Computed values

Q: What does r²SCAN+rVV10 give for the etch step (*O)SnF3 + HCl(g) → *OH + SnClF3(g) (HCl breaking the last Sn-O back bond; once the site has reacted with 2 HF; Sn in place of the reacting Si atom; the site also has a dative bond to *OH) on α-cristobalite SiO2(101) with 4.9 single silanols per nm² (1.63 nm² cell)?
A: The ZPE correction to the reactant adsorption energy is 0.05 eV and the ZPVE term in ΔEr (sep. reactants → sep. products) is 0.08 eV.

Q: What does r²SCAN+rVV10 give for the reaction SiCl2(g) → SiCl2* (addition to dangling bonds; the Si atom bridges the two sites) at the two atoms of one dimer (bare Si and bare Si) on Si(001)-(2×1):Cl surface, apart from the reacting sites (slab model with a 2.36 nm² lateral cell) (remark: one of the step's bonds has already formed)?
A: The zero-point energy correction to the adsorption energy before reaction is 0.06 eV.